First-principles data

Compound	System	Theory	Remark	Result
perovskite SrTiO3 with 3 Sr replaced by Ba in a supercell of 4 formula units	lowest arrangement found, (001) film at +3% biaxial strain, space group Pmm2, pseudocubic axes a ≤ b	PBEsol on r2SCAN+rVV10 geometries	not checked against measurements; for one orientation of the dopants	mean Born effective charge of Ba along a 2.83 e; mean Born effective charge of Ba along b 2.83 e; mean Born effective charge of Ba along c 2.70 e; mean Born effective charge of Sr along a 2.65 e; mean Born effective charge of Sr along b 2.65 e; mean Born effective charge of Sr along c 2.56 e
Ba-deficient BaTiO3 perovskite (1 Ba vacancy and 2 H on interstitial sites per 8 f.u.)	lowest arrangement found, stress-free, space group P1, pseudocubic axes a ≤ b ≤ c	PBEsol on r2SCAN+rVV10 geometries	not checked against measurements	mean Born effective charge of Ba along a 2.71 e; mean Born effective charge of Ba along b 2.80 e; mean Born effective charge of Ba along c 2.81 e; mean Born effective charge of Ti along a 6.52 e; mean Born effective charge of Ti along b 5.73 e; mean Born effective charge of Ti along c 5.63 e
perovskite-phase BaTiO3 with 2 aluminum substituted for titanium and 1 oxygen vacancy for every 8 formula units	lowest arrangement found, stress-free, space group P4mm, pseudocubic axes a ≤ b ≤ c	PBEsol on r2SCAN+rVV10 geometries	not checked against measurements	mean Born effective charge of Ba along a 2.68 e; mean Born effective charge of Ba along b 2.68 e; mean Born effective charge of Ba along c 2.96 e; mean Born effective charge of Ti along a 6.45 e; mean Born effective charge of Ti along b 6.45 e; mean Born effective charge of Ti along c 5.52 e
perovskite BaTiO3 supercell of 8 formula units with 1 Ti replaced by Y and another 1 by Ta	lowest arrangement found, stress-free, space group Cm, pseudocubic axes a ≤ b ≤ c	PBEsol on r2SCAN+rVV10 geometries	not checked against measurements	mean Born effective charge of Ba along a 2.76 e; mean Born effective charge of Ba along b 2.76 e; mean Born effective charge of Ba along c 2.84 e; mean Born effective charge of Ti along a 5.86 e; mean Born effective charge of Ti along b 5.86 e; mean Born effective charge of Ti along c 5.16 e
perovskite phase of BaSnO3	(110) film at -2% biaxial strain, space group Cmmm, pseudocubic axes a ≤ b	PBEsol on r2SCAN+rVV10 geometries	not checked against measurements; functionals give different space groups	mean Born effective charge of Ba along a 2.78 e; mean Born effective charge of Ba along b 2.79 e; mean Born effective charge of Ba along c 2.80 e; mean Born effective charge of Sn along a 4.43 e; mean Born effective charge of Sn along b 4.42 e; mean Born effective charge of Sn along c 4.38 e
perovskite BaTiO3 with 7 Ti replaced by Hf in a supercell of 8 formula units	one quasi-random cell, stress-free, space group Pm-3m, pseudocubic axes a ≤ b ≤ c	PBEsol on r2SCAN+rVV10 geometries	not checked against measurements	mean Born effective charge of Ba along a 2.76 e; mean Born effective charge of Ba along b 2.76 e; mean Born effective charge of Ba along c 2.76 e; mean Born effective charge of Hf along a 6.00 e; mean Born effective charge of Hf along b 6.00 e; mean Born effective charge of Hf along c 6.00 e
perovskite BaTiO3 with 7 Sn for Ti in 8 formula units	one quasi-random cell, stress-free, space group Pm-3m, pseudocubic axes a ≤ b ≤ c	PBEsol on r2SCAN+rVV10 geometries	not checked against measurements	mean Born effective charge of Ba along a 2.78 e; mean Born effective charge of Ba along b 2.78 e; mean Born effective charge of Ba along c 2.78 e; mean Born effective charge of Sn along a 4.55 e; mean Born effective charge of Sn along b 4.55 e; mean Born effective charge of Sn along c 4.55 e
RP Ba2TiO4	(001) film at +2% biaxial strain, space group Cmcm, the ideal Ruddlesden-Popper cell's axes a ≤ b	PBEsol on r2SCAN+rVV10 geometries	not checked against measurements	mean Born effective charge of Ba along a 2.66 e; mean Born effective charge of Ba along b 2.66 e; mean Born effective charge of Ba along c 2.93 e; mean Born effective charge of Ti along a 5.65 e; mean Born effective charge of Ti along b 5.65 e; mean Born effective charge of Ti along c 4.97 e
RP Ba2ZrO4	stress-free, space group I4/mmm, the ideal Ruddlesden-Popper cell's axes a ≤ b	PBEsol on r2SCAN+rVV10 geometries	not checked against measurements; functionals give different space groups	mean Born effective charge of Ba along a 2.54 e; mean Born effective charge of Ba along b 2.54 e; mean Born effective charge of Ba along c 3.01 e; mean Born effective charge of Zr along a 5.92 e; mean Born effective charge of Zr along b 5.92 e; mean Born effective charge of Zr along c 5.16 e
perovskite BaTiO3	(001) film at +3% biaxial strain, space group Amm2, pseudocubic axes a ≤ b	PBEsol on r2SCAN+rVV10 geometries	not checked against measurements	mean Born effective charge of Ba along a 2.84 e; mean Born effective charge of Ba along b 2.84 e; mean Born effective charge of Ba along c 2.71 e; mean Born effective charge of Ti along a 5.23 e; mean Born effective charge of Ti along b 5.23 e; mean Born effective charge of Ti along c 6.71 e
RP Ba4Zr3O10	stress-free, space group I4/mmm, the ideal Ruddlesden-Popper cell's axes a ≤ b	PBEsol on r2SCAN+rVV10 geometries	not checked against measurements	mean Born effective charge of Ba along a 2.65 e; mean Born effective charge of Ba along b 2.65 e; mean Born effective charge of Ba along c 2.88 e; mean Born effective charge of Zr along a 6.02 e; mean Born effective charge of Zr along b 6.02 e; mean Born effective charge of Zr along c 5.70 e
perovskite phase of BaZrO3	(001) film at +3% biaxial strain, space group Ima2, pseudocubic axes a ≤ b	PBEsol on r2SCAN+rVV10 geometries	not checked against measurements; its symmetry isn't settled	mean Born effective charge of Ba along a 2.73 e; mean Born effective charge of Ba along b 2.73 e; mean Born effective charge of Ba along c 2.72 e; mean Born effective charge of Zr along a 5.94 e; mean Born effective charge of Zr along b 5.94 e; mean Born effective charge of Zr along c 6.43 e